First-principles data

- aminated monoclinic HfO2(001), with 3.8 bridging NH2 and 3.8 bridging OH per nm², reaction MoCl5 → MoCl4* + Cl*, 1.06 nm² cell: optB88-vdW//r2SCAN+rVV10 (remark: r2SCAN+rVV10 missed its lab check on barriers; a higher saddle may lie on the way; an unconfirmed saddle; the saddle may be that of another motion; the slab has a lower form) ΔE‡ relative to the separated reactants -1.65 eV